{"formula": "half-Heusler LiZnAs", "case": "elements: As and Zn", "xc": "r²SCAN+rVV10", "energy cost of the most favourable interchange of one arsenic atom and one zinc atom [eV]": 4.29}